First-principles data

LuPtSn [P-62m] | r2SCAN meta-GGA | modulus of rigidity (G): 61.6 GPa | elastic modulus: 159 GPa | Poisson's ratio: 0.29 | ρ_calc: 13 g/cm3 | K: 126 GPa | AU: 0.23
Li3LaSm2Se6 [C2/m] | HSE06 hybrid DFT (remark: 4f levels left out) | computed energy gap: 2.29 eV